{"compound": "a free-standing (111) film of 6 cation layers cut from polar orthorhombic (Pca21) ZrO2", "system": "polar axis c, with 1 × (OH⁻ added on the positive face and H⁺ added on the negative face), doped with 1 Sr for Zr and 1 O vacancy per 46 Å² cell, dopants in the outermost cation layer at the polarization's negative face", "method": "LDA on r2SCAN+rVV10 geometries", "remark": "the same calculation in r2SCAN+rVV10 missed its lab check; includes a lasting rearrangement of the host; the doped film is only metastable with the dopants in the middle", "segregation energy from the film's middle (negative if favorable) [eV per Sr]": -2.533}